Simulation summary

Compound; Symmetry; System; Method; Strain energy [meV per atom]; Average in-plane normal stress (+ tensile, − compressive) [GPa]
BaSrTi2O6; Fm-3m; -0.75% biaxial strain in the (111) plane; rigid-ion Morse (force field); 1.689; -2.934